Calculations on a supported Cu_4 cluster on bare m-WO3(001) (most stable three-dimensional or standing geometry) with r2SCAN+rVV10 yield a shortest Cu-Cu distance within the cluster of 2.30 Å, a shortest distance to a surface O atom of 1.84 Å, a net Bader charge on the cluster of 1.56 e, a net Hirshfeld spin moment on the cluster of 0.0 μB and an adhesion energy against the free cluster frozen in this shape (positive if bound) of 6.54 eV.